DFT results

formula  symmetry  theory  result
NaCa2AlSe4  Pmn21  r2SCAN meta-GGA  piezoelectric d coefficient for hydrostatic loading 3.8 pC/N; lowest eigenvalue of the piezoelectric strain tensor d_3jk (field along polar axis 3) -0.9 pC/N; largest shear component of the piezoelectric tensor dij 4.0 pC/N; maximum thickness-shear electromechanical coupling coefficient k² 0.4 %
Ti₆O₉(BO₃)N  #174  r2SCAN meta-GGA  piezoelectric d coefficient for hydrostatic loading 0.0 pC/N; largest shear component of the piezoelectric tensor dij 1.5 pC/N; maximum thickness-shear electromechanical coupling coefficient k² 0.1 %
LaYGa2O6  R3  r2SCAN meta-GGA  piezoelectric d coefficient for hydrostatic loading 13.1 pC/N; lowest eigenvalue of the piezoelectric strain tensor d_3jk (field along polar axis 3) -1.3 pC/N; largest shear component of the piezoelectric tensor dij 12.5 pC/N; maximum thickness-shear electromechanical coupling coefficient k² 6.2 %
BN  #187  r2SCAN meta-GGA  piezoelectric d coefficient for hydrostatic loading 0.0 pC/N; largest shear component of the piezoelectric tensor dij 1.0 pC/N; maximum thickness-shear electromechanical coupling coefficient k² 0.7 %
Na2SnGeBr6  R3  r2SCAN+rVV10  piezoelectric d coefficient for hydrostatic loading 84.1 pC/N; lowest eigenvalue of the piezoelectric strain tensor d_3jk (field along polar axis 3) 17.1 pC/N; largest shear component of the piezoelectric tensor dij 100.6 pC/N; maximum thickness-shear electromechanical coupling coefficient k² 30.7 %
Mg₃TaON₃  #160  r2SCAN meta-GGA  piezoelectric d coefficient for hydrostatic loading 13.5 pC/N; lowest eigenvalue of the piezoelectric strain tensor d_3jk (field along polar axis 3) 4.2 pC/N; largest shear component of the piezoelectric tensor dij 96.4 pC/N; maximum thickness-shear electromechanical coupling coefficient k² 55.8 %
Si₂C₅  #33  r2SCAN meta-GGA  piezoelectric d coefficient for hydrostatic loading 11.1 pC/N; largest shear component of the piezoelectric tensor dij 40.4 pC/N; maximum thickness-shear electromechanical coupling coefficient k² 17.5 %
Al₇BN₈  #156  r2SCAN meta-GGA  piezoelectric d coefficient for hydrostatic loading 1.1 pC/N; lowest eigenvalue of the piezoelectric strain tensor d_3jk (field along polar axis 3) -1.9 pC/N; largest shear component of the piezoelectric tensor dij 5.9 pC/N; maximum thickness-shear electromechanical coupling coefficient k² 6.1 %; sensor FOM (clamped thin film) 10.8 GV/m
K3TaSeS3  R3m  r2SCAN+rVV10  piezoelectric d coefficient for hydrostatic loading 0.3 pC/N; lowest eigenvalue of the piezoelectric strain tensor d_3jk (field along polar axis 3) -8.0 pC/N; maximum thickness-shear electromechanical coupling coefficient k² 39.2 %
Si₃C₄  #33  r2SCAN meta-GGA  piezoelectric d coefficient for hydrostatic loading 0.3 pC/N; lowest eigenvalue of the piezoelectric strain tensor d_3jk (field along polar axis 3) -0.9 pC/N; largest shear component of the piezoelectric tensor dij 7.8 pC/N; maximum thickness-shear electromechanical coupling coefficient k² 2.0 %
SiO₂  #155  r2SCAN meta-GGA  piezoelectric d coefficient for hydrostatic loading 0.0 pC/N; largest shear component of the piezoelectric tensor dij 1.7 pC/N; maximum thickness-shear electromechanical coupling coefficient k² 0.1 %
Na₃TaSeS₃  #161  r2SCAN+rVV10  piezoelectric d coefficient for hydrostatic loading 6.8 pC/N; lowest eigenvalue of the piezoelectric strain tensor d_3jk (field along polar axis 3) -8.6 pC/N; largest shear component of the piezoelectric tensor dij 26.3 pC/N; maximum thickness-shear electromechanical coupling coefficient k² 6.4 %